First-principles data

We ran PBE+D3(BJ) on W4Se5Te3 (P3m1) and found that its calculated band-gap energy is 0.60 eV. When monoclinic AuGaBr4 (C2/m) (at p = 3 GPa) is calculated with HSE06@PBE, the calculated band-gap energy is 2.23 eV. As measured, Mg0.5Zn0.5O (alloy) has a band gap of 4.5 eV (film). When monoclinic MgZnO2 (Cm) is calculated with PBE0@PBE, the calculated band-gap energy is 4.32 eV. When In3SbP2 (I-4m2) (-1.5% biaxial strain in the (110) plane, other dimensions held) is calculated with WC (remark: doubtful: so small a gap may close between the k-points), the calculated band-gap energy is 0.07 eV.